- NaLiMgSn (No. 216): r2SCAN formation energy -0.33 eV per atom
- Li6MgPb2 (P3m1): r2SCAN rigidity modulus 24.8 GPa, modulus of elasticity 58 GPa
- Zr<sub>2</sub>Se<sub>3</sub>I (No. 11): r2SCAN+rVV10 density ρ 5.50 g/cm³, decomposition energy (negative if stable) 40 meV per atom, cohesive energy 5.02 eV per atom, electronic DOS g(E<sub>F</sub>) 0.43 per eV per atom
- RuS<sub>2</sub>Br<sub>6</sub> (No. 15): r2SCAN+rVV10 density ρ 4.07 g/cm³, cohesive energy 2.62 eV per atom
- FeVF<sub>6</sub> (No. 74): r2SCAN+U maximum local magnetic moment 4.08 μ_B, magnetization 0.00 T, energy by which FM order is favored over the best competing order -39 meV per magnetic atom
- molybdenum (Mo): PBE formation energy 0.00 eV per atom
- Sr<sub>3</sub>InO (No. 221), spin-restricted: r2SCAN formation energy -1.46 eV per atom
- BeV<sub>2</sub>O<sub>6</sub> (No. 2): r2SCAN+U volume 21.2 Å3/atom
- ThFeH8 (Amm2): r2SCAN volume 7.1 Å3/atom
- K<sub>2</sub>CuAuCl<sub>6</sub> (No. 139): r2SCAN+rVV10 volume 24.9 Å3/atom
- BaLaCuGaO5 (Cc): r2SCAN volume 14.5 Å3/atom
- CsCoAlF<sub>6</sub> (No. 12): r2SCAN+U volume 14.6 Å3/atom
- CsCu<sub>3</sub>Se<sub>2</sub> (No. 12): r2SCAN+rVV10 formation energy -0.53 eV per atom
- ScCoNi<sub>4</sub> (No. 216): r2SCAN volume 12.3 Å3/atom
- Sr₂CrRuO₆ (Pmma): r2SCAN+U density ρ 5.98 g/cm³, decomposition energy (negative if stable) 25 meV per atom
- NaZr2S4 (R-3m): r2SCAN+rVV10 volume 20.9 Å3/atom
- SrVN<sub>2</sub> (No. 129), spin-restricted: r2SCAN formation energy -1.20 eV per atom
- Li<sub>2</sub>Ag<sub>5</sub>F<sub>12</sub> (No. 48): r2SCAN formation energy -1.67 eV per atom
- NbMnCo<sub>2</sub>As<sub>2</sub> (No. 122): PBE calculated energy gap 0.00 eV
- Y<sub>4</sub>C<sub>2</sub>Cl<sub>5</sub> (No. 71): r2SCAN+rVV10 density ρ 4.02 g/cm³, decomposition energy (negative if stable) 65 meV per atom, cohesive energy 5.50 eV per atom, electronic DOS g(E<sub>F</sub>) 0.16 per eV per atom
- TmAgTe₂ (I4̄2d): r2SCAN+rVV10 volume 35.7 Å3/atom
- Sr<sub>2</sub>MnVO<sub>6</sub> (No. 139): r2SCAN density ρ 5.44 g/cm³, cohesive energy 5.66 eV per atom
- CrNiP<sub>4</sub> (No. 18): r2SCAN net spin moment 0.42 μB per atom
- BaAg<sub>2</sub>GaS<sub>4</sub> (No. 121): r2SCAN+rVV10 volume 22.5 Å3/atom